DFT results

r²SCAN run on TaWCN (space group Cm), dilute Cu dopant finished: dilute heat of solution of Cu = 2.93 eV, dissolution energy of copper at saturation = 2.93 eV, Cu-induced volume change per dopant atom = -0.6 Å3, heat of solution at saturation minus that from the element = 0.00 eV